Ba2MnNbO6 in I4/mmm / r²SCAN+U (remark: Some of its fitted couplings may be false, so none of these values can be relied on) / paramagnetic Curie–Weiss temperature -49 K
Ti2VO6 in P42/mnm / r²SCAN+U / paramagnetic Curie–Weiss temperature -7.0 K